DFT results

With r2SCAN+rVV10, we obtain for RuO4 adsorbed on a full inhibitor layer of HCOOH (bound by HCOOH + NH2* → CHO2* + NH3; 4.3 per nm²) on amorphous Si3N4 with 4.3 NH2 and 4.3 NH per nm² (1.16 nm² cell) (remark: not checked against measurements; one patch of a glass that a learned potential made; the slab has a lower form) an energy change on adsorption of the intact molecule (negative if bound) of -0.53 eV.

Calculations on substitutional Ru at the Ir site of the Σ5 (310)[001] symmetric tilt grain boundary in CsCl-type IrAl (substitutional at an Ir site 2.1 Å from the GB plane, one solute per 0.85 nm²) with r²SCAN (remark: not checked against measurements) yield a solute segregation energy, referenced to a substitutional site in bulk IrAl (negative values favour segregation) of 0.63 eV.

With r2SCAN + a Boltzmann size-effect model, we obtain for Al5Mo (space group #167) ((10-11) surface orientation, [-12-10] transport direction, no grain boundaries, purely diffuse surface scattering) (remark: not checked against measurements; its bulk resistivity comes from a calculation that missed its lab check) a 295 K resistivity of a 5 nm-thick film of 44.5 μΩ cm, a 295 K resistivity of a 10 nm-thick film of 32.7 μΩ cm and a 295 K resistivity of a 20 nm-thick film of 26.4 μΩ cm.

Calculations on Nb_{i} in Si (spin magnetic moments of 3 and 2 μB in charge states +2 and +1, respectively) with r²SCAN (remark: from an extrapolated curve; such barriers missed their lab check, and real ones can be far lower) yield a classical activation energy for electron capture at charge +2, from the CC diagram of 1.60 eV.

With PBEsol, we obtain for the [010]-oriented step edge on the (100) face of Rh (space group #225) (no reconstruction, monolayer-high, from the (401) vicinal surface with 7.5 Å wide terraces) (remark: such dipoles came out smaller than the few measured ones) a dipole moment per step-edge period μ_step (positive for a work function decrease) of 0.228 D.

Calculations on the V_{Ga}–O_{As} pair in GaAs (charge -1, spin 1/2, about Cs symmetry, nucleus: As with 4 Ga at 2.45 to 2.47 Å, 4.16 Å from the atom with the most spin, mean of 2 alike, the lower in isotropic coupling's size of 2 such) with r2SCAN on HSE06 geometries yield a site spin magnetisation (Voronoi-cell integration) of 0.022 electrons.

Calculations on the reaction cyclo[C(CHCH3)CHCHCHCH]* → cyclo[C(CH)CHCHCHCH]* + CH3* on Ni-terminated δ-Ni2Si(100) (axes b < a < c) with r2SCAN+rVV10//rev-vdW-DF2 (remark: the same calculation in rev-vdW-DF2 missed its lab check) yield an intrinsic activation energy of the surface step, from the adsorbed reactant of 1.59 eV and an ETS relative to the gas-phase reactant of -1.40 eV.

Calculations on F atom transfer from adsorbed CH3F to the Al-terminated Al3Ta(110) surface, leaving CH3* with optB88-vdW//rev-vdW-DF2 (remark: not checked against measurements) yield an energy change of the surface reaction, each species adsorbed on its own of -2.29 eV.

Calculations on the ligand transfer O* + Hhfac → O-H* + hfac*, which hands hfac to a top Al atom (originally bonded to 3 O) on bare α-Al2O3(0001) (1.37 nm² cell) with r2SCAN+rVV10 (remark: not checked against measurements) yield a reaction energy from the separated reactants to the product of -2.31 eV and a reaction energy (from the separated reactants to the product, in the surface's lowest form found) of -3.11 eV.

Calculations on the etch step (*O)3Si(OH) + H2O(g) → (*O)2Si(OH)2 + *OH (H2O breaking the Si-O back bond) on a-SiO2 slab carrying 1.4 free OH per nm² of surface (Si site with initial Si-O bond lengths of 1.62, 1.64, 1.64 and 1.66 Å, cleavage of the 1.66 Å bond, 1.45 nm² surface cell) with r2SCAN+rVV10 (remark: one patch of a glass that a learned potential made; one site of one small amorphous model; the surface is metastable, as it has a lower form) yield a calculated initial thin-slab band gap including surface states of 5.79 eV.

Calculations on CH3CH2CH2CH(a) → CH3CH2CH2C(a) + H(a) on the Ni(111) facet with harmonic transition-state theory on rev-vdW-DF2 (remark: this method missed its lab check on barriers) yield a 200 °C forward rate constant, log10(k/s⁻¹) of 12.4, a 300 °C forward rate constant, log10(k/s⁻¹) of 12.6, a 400 °C forward rate constant, log10(k/s⁻¹) of 12.7 and a log10(k_rev/s⁻¹) at 300 °C, per site at unit coverages of 6.5.

Calculations on an O atom (bonded to 1 In and 2 Ga; 3.34 Å from the defect) at an O vacancy (charge 0; the missing O was bonded to 2 Ga and 1 Zn; nearest metals Zn at 1.5 Å, Ga at 1.5 Å, Ga at 2.6 Å, In at 3.3 Å and In at 3.8 Å) in amorphous InGaZnO4 of low density (5.24 g/cm³) with r²SCAN (remark: such values missed their lab check; a learned potential made the glass; includes a lasting rearrangement of the glass) yield a C_Q (e²qQ/h) of ¹⁷O of 3.84 MHz and an asymmetry ηQ of the quadrupole coupling tensor of 0.79.